TiCoPdGa (F4̄3m, No. 216); r2SCAN meta-GGA; heat of formation -0.56 eV per atom
Ba2Ru2Ge2N (C2/m); r2SCAN meta-GGA; heat of formation -0.61 eV per atom